Compound  Symmetry  Functional  Remark  Result
ordered MgS₀.₂₅Se₀.₇₅  P6̄m2  LDA  -  calculated minimum vertical band gap 2.151 eV
Ti3VSi4  Pmmm  TPSS  -  near-Fermi-level density of states (DOS, window half-width ≈ 0.2 eV) 0.625 states/eV per atom
PtMoSe₄  P3̄m1  GFN1-xTB (tight binding)  doubtful: it relaxed to a cell whose proportions differ from the given one's by over 8%  volume per atom 19 Å³ per atom
GeZnSSe  Pmm2  PET-MAD-S 1.6 (machine-learned potential)  without LO-TO splitting  highest optical phonon frequency at Γ 304 cm^-1